Simulation summary

r2SCAN run on rhombohedral KNbO3, Ta substitutional on K, 1 out of 7 (remark: doubtful: the result may have an error that comes from the set-up or the analysis) finished: average nearest-neighbor distance at the 12-coordinate dopant site = 2.734 Å